r2SCAN run on Lu₂HgO₄ in No. 227 (remark: no self-trapped carrier was found) finished: electron self-trapping energy = 0.00 eV